1. tetragonal Cu2Zn3V (P4/mmm): PBEsol energy of formation -0.08 eV per atom
2. rhombohedral Ga2In (R-3m): HSE06 calculated band gap 0.00 eV
3. tetragonal NbTaAu6S8 (P-4m2): r2SCAN density 6.830 g/cm³, mean distance to the nearest neighbour 2.412 Å, lattice constant a 8.381 Å, lattice constant c 5.925 Å, mean distance from Au to its 4 nearest neighbours 2.505 Å
4. BaSrZnSi (R3m): PET-OMat-S (machine-learned potential) energy of formation -0.30 eV per atom
5. monoclinic LuTaO4 (lutetium tantalate) (C2/m): PET-OMat-S+D3(BJ) (machine-learned potential) lowest optical phonon at the zone centre (negative if imaginary) 57.16 cm⁻¹, mean lattice thermal conductivity at 300 K 7.138 W/(m K), mean lattice thermal conductivity at 300 K with a single isotope of each element 7.142 W/(m K)
6. trigonal In2TiZr3C2 (P3m1): PET-MAD-S 1.6 (machine-learned potential) energy of formation -0.82 eV per atom
7. cubic CuBC4N4 (copper(I) tetracyanoborate) (P-43m), (001) in-plane biaxial strain of -1.6%: r2SCAN+D4 static permittivity 3.3
8. TiPtGa (P63/mmc): r2SCAN lowest optical phonon at the zone centre (negative if imaginary) 88.02 cm⁻¹